Simulation summary

RhSi (Pnma), complex of one Si atom on an Rh site and one Rh vacancy | DFT (r2SCAN) (remark: not checked against measurements; a lower path may exist) | migration volume (along a): 5.8 Å³ | Vineyard attempt frequency (along a): 40 THz | magnitude of the saddle's imaginary frequency (along a): 2.8 THz
gas-phase reaction Ir(C2H4)2Cp → Ir(C2H4)Cp + C2H4 | a collision-limit estimate on ωB97M(2)//PBE0-D3(BJ) with Lindemann falloff (remark: not checked against measurements) | log10 of an upper bound on the rate constant in s⁻¹ (300 °C, in 100 Pa of N2): -1.2
amorphous HfO2 with 6.7 OH per nm², reaction O-H* + MoOF4 → O-MoOF3* + HF, 1.19 nm² cell, gas at 10 Pa | transition-state theory on optB88-vdW//r2SCAN+rVV10 (remark: r2SCAN+rVV10 missed its lab check on sticking probabilities; includes a rearrangement of the surface; one patch of a glass that a learned potential made; the adsorbed molecule has a nearly broken bond; the products lie above the transition state; the saddle covers only part of the step) | log10 of the net rate per site in s⁻¹, ignoring competing reactions (150 °C): -0.6 | log10 of the net rate per site in s⁻¹, ignoring competing reactions (250 °C): 2.8 | log10 of the net rate per site in s⁻¹, ignoring competing reactions (350 °C): 4.1 | log10 of the net rate per site in s⁻¹, ignoring competing reactions (450 °C): 4.2
clean Mo(110), reaction HfCp(OMe)3 → C8H13HfO3* + H* (by C-H scission; HfCp(OMe)3 = (cyclopentadienyl)trimethoxohafnium), surface cell area 1.12 nm² | RPBE//r2SCAN+rVV10 (remark: r2SCAN+rVV10 missed its lab check on barriers) | activation barrier (from the adsorbed state): 1.02 eV | transition-state energy (relative to the separated reactants): 0.63 eV
gas-phase reaction Zn(NEt2)2 → ZnH(NEt2) + EtN=CHMe | transition-state theory on ωB97M-V//PBE0-D3(BJ) (remark: not checked against measurements) | log10 of the high-pressure rate constant in s⁻¹ (200 °C): -6.5 | log10 of the high-pressure rate constant in s⁻¹ (300 °C): -2.9 | log10 of the high-pressure rate constant in s⁻¹ (400 °C): -0.4
initially bare RuAl(110), after adsorbing 1.0 I per nm², 1.00 nm² cell | RPBE//r2SCAN+rVV10 (remark: its electronic state is in doubt; r2SCAN+rVV10 missed its lab check on level shifts; r2SCAN+rVV10's magnetism here may be an artefact) | work function: 4.55 eV | change in work function from the unmodified surface: -0.03 eV
the second transition state in the aqueous cleavage of the Si-N bond of Si(NH2)3-NHSiH3 (a cluster model of silicon nitride) by water (helped by H3PO4), 3 further explicit waters, etchant at 1 mol/L, associative path; at this point: H transfer | B3LYP-D4/C-PCM | Si-N distance (bond to the leaving group): 1.731 Å | magnitude of the imaginary frequency: 590 cm-1
wurtzite-structure GaN with 16.7% of its cation sites occupied by Y, (0001) film, ε<sub>xx</sub> = ε<sub>yy</sub> = -1%, single SQS cell (Ga<sub>40</sub>Y<sub>8</sub>N<sub>48</sub>), single ferroelectric domain | DFT-PBEsol (remark: not checked against measurements) | elastic constant C11: 283 GPa | elastic constant C12: 136 GPa | elastic constant C13: 114 GPa | elastic constant C33: 285 GPa | elastic constant C44: 68 GPa
the reaction CH3C(C)CH3* + O* → CH3C(C)CH2* + OH* on Ru(0001) | r2SCAN+rVV10//rev-vdW-DF2 (remark: the same calculation in rev-vdW-DF2 missed its lab check) | activation barrier from the separately adsorbed reactants: 1.45 eV
Σ5 (210)[001] symmetric tilt grain boundary in C11b MoSi2 | DFT (r2SCAN) | shortest Mo-Mo distance: 2.94 Å | shortest Mo-Si distance: 2.45 Å | shortest Si-Si distance: 2.47 Å
regular Hf-O bond near the a-HfO<sub>2</sub>/a-SiO<sub>2</sub> interface, 2.1 Å into the amorphous HfO2 from interface 1, total charge 0, reaction: among the atoms of Hf-O + NH3, a step that breaks Hf-O, Hf-O, Hf-O, Hf-O, Hf-O, Hf-O, Hf-O and N-H and forms Hf-O, Hf-N, Hf-O and O-H | DFT (r2SCAN) (remark: one path at one site in one model; a more direct path may be much lower; an end point may not be fully relaxed; more than one step, with one saddle converged; not checked against measurements) | energy of the transition state relative to the neutral site alone and NH3 in the gas: 2.19 eV
gaseous CuCl(PF3), name: chloro(trifluorophosphine)copper | ωB97X-D3(BJ) | zero-point energy: 0.323 eV | lowest harmonic wavenumber: 59 cm-1 | highest harmonic wavenumber: 946 cm-1